{"compound": "orthorhombic Ta6Mo5Co", "space_group": "Immm", "system": "(001) face, 13.5 Å thin film", "method": "optPBE-vdW", "average DOS within approximately ±0.2 eV of the Fermi level [states/eV per atom]": 0.851}
{"compound": "Ti6Ag5Au3", "space_group": "Amm2", "method": "PBEsol", "mean atomic volume [Å3/atom]": 16.4}
{"compound": "cubic LuCu6O8", "space_group": "Fm-3m", "system": "Cu-site Ag, 16.7% Ag doping", "method": "r2SCAN", "average distance from the dopant site to its 4 nearest neighbors [Å]": 2.125, "ΔV_atom/V_atom [%]": 4.113}
{"compound": "trigonal ordered Sn0.8Ge0.2Se2", "space_group": "P-3m1", "method": "r2SCAN+rVV10", "calculated width of the largest electronic gap close to EF [eV]": 0.352, "calculated ε(lowest unoccupied) − ε(highest occupied) [eV]": 0.352}
{"compound": "Rb2Ga2As2O", "space_group": "C2/m", "method": "PBEsol", "effective mass of electrons [m0]": 0.25}
{"compound": "Fe4Pd4Ni5", "system": "(100) film, about 9 Å thick (on the ordered crystal's own axes), with Pt for the outermost Fe", "method": "PBEsol", "total magnetic moment per atom [μB per atom]": 1.07}
{"compound": "Ti6Rh8NiPd", "space_group": "I4/mmm", "method": "r2SCAN", "E_mix (ref. Ti3Rh4Pd and Ti3Rh4Ni, both P4/mmm) [meV/atom]": -2.899}
{"compound": "hexagonal Mg3Ir2CuIn3", "space_group": "P-62m", "system": "Mg-site Li, substitution level 1/9", "method": "TM", "average DOS within approximately ±0.4 eV of the Fermi level [states/eV per atom]": 0.397}
{"compound": "tetragonal Ti5Sb3", "space_group": "I4/mcm", "system": "(101) face, 12.0 Å thin film", "method": "r2SCAN+rVV10", "average DOS within approximately ±0.2 eV of the Fermi level [states/eV per atom]": 0.896}
{"compound": "C54 titanium digermanide", "system": "(110) face, 4.3 Å thin film", "method": "r2SCAN", "γ_surf [J/m2]": 1.45}
{"compound": "theta-tantalum nitride", "system": "N-site F, substitution level 1/18", "method": "PBEsol", "average DOS within approximately ±0.4 eV of the Fermi level [states/eV per atom]": 0.153}
{"compound": "BaAg2Ga3", "space_group": "P6/mmm", "method": "r2SCAN-L", "average DOS within approximately ±0.4 eV of the Fermi level [states/eV per atom]": 0.373}
{"compound": "rhombohedral Mg2Au4CuSn", "space_group": "R-3m", "method": "PET-OMat-S (machine-learned potential)", "mean atomic volume [Å3/atom]": 18.1}
{"compound": "Ca2ScSbO6", "space_group": "P21/c", "method": "HISS+SOC", "calculated minimum direct band gap [eV]": 7.050}
{"compound": "rhombohedral CuFeSb", "space_group": "R3m", "system": "(11-20) face, 6.1 Å thin film", "method": "HSE06", "remark": "doubtful: the cells may differ in a second way, such as a distortion that only some of them made, so their differences needn't come from the stated change", "average DOS within approximately ±0.2 eV of the Fermi level [states/eV per atom]": 0.227, "spin polarisation of the electronic states near the Fermi level [%]": 44.93, "highest spin moment of any atom [μ_B]": 3.144}
{"compound": "In3AlAs3Sb", "space_group": "Pm", "system": "neutral Al-on-In antisite (next to 4 As), 32-atom cell", "method": "r2SCAN", "average outward breathing displacement of the defect's nearest neighbours [Å]": -0.145, "greatest distance moved by any host atom [Å]": 0.146}
{"compound": "trigonal Fe2Co3Ge", "space_group": "P-3m1", "system": "(10-10) face, 10.3 Å thin film", "method": "HSE06", "work function φ [eV]": 3.94}
{"compound": "trigonal SrMgAg2Zn2", "space_group": "P-3m1", "method": "BEEF-vdW", "average DOS within approximately ±0.2 eV of the Fermi level [states/eV per atom]": 0.420}
{"compound": "Ni5SiSe2", "space_group": "I4/mmm", "method": "PBEsol+DMFT", "largest screened d-shell local moment in the paramagnetic phase [μ_B]": 0.082, "maximum short-time (τ = 0) d-shell moment [μ_B]": 1.022, "quasiparticle mass enhancement factor m*/mb": 1.332}
{"compound": "Ta4CN", "space_group": "C2/m", "system": "(010) surface, 9.3 Å film", "method": "r2SCAN", "average nearest-neighbour interatomic distance [Å]": 2.121, "slab thickness between the outermost nuclei [Å]": 7.661, "minimum interatomic distance [Å]": 2.065}
{"compound": "monoclinic Sn2PtS4Se2", "space_group": "Cm", "method": "PET-OMat-S+D3(BJ) (machine-learned potential)", "remark": "doubtful: it relaxed to a cell whose proportions differ from the given one's by over 8%", "formation energy [eV per atom]": -0.47}
{"compound": "rhombohedral Ca3Ag2Zn7", "space_group": "R-3m", "method": "PBEsol", "lowest zone-center optical phonon frequency (negative if imaginary) [1/cm]": 61.69}
{"compound": "monoclinic NiCo2Se4", "space_group": "C2/m", "system": "(001) face, 10.5 Å thin film", "method": "r2SCAN", "γ_surf [J/m2]": 1.28}
{"compound": "orthorhombic ScZr2P", "space_group": "Cmcm", "system": "P-site Sb, substitution level 1/6", "method": "MS-PBEl", "average DOS within approximately ±0.4 eV of the Fermi level [states/eV per atom]": 0.849}